First-principles data

Formula & Case & Theory & Remark & Result \\
\hline
(101)-oriented alpha-cristobalite SiO2 with 4.9 Q3 Si-OH surface sites per nm² & band of the antisymmetric C-H stretch of CH3 bonded to N (2 modes per cell) at the reacting site after the step O-HfCl3* + Me2NNH2 → O-HfCl2(NHNMe2)* + HCl (earlier: HfCl4 binds at O-H and loses Cl as HCl), simulation cell of 1.6 nm² & r2SCAN+rVV10 & such values missed their lab check in r2SCAN+rVV10; the product may have lower forms & harmonic vibrational frequency (intensity-weighted average) 3152 cm⁻¹; fundamental frequency in the Morse oscillator model 3026 cm⁻¹; ω_harm (D in place of H) 2338 cm⁻¹ \\
bare Ru(0001) surface & band of the twist of NH2 bonded to two Ru (2 modes per cell) at the reacting site after the step N2H4 → NH2* + NH2* (N2H4 dissociates at its N-N bond), simulation cell of 1.0 nm² & PBEsol & such values missed their lab check in r2SCAN+rVV10; the product may have lower forms & harmonic vibrational frequency (intensity-weighted average) 609 cm⁻¹ \\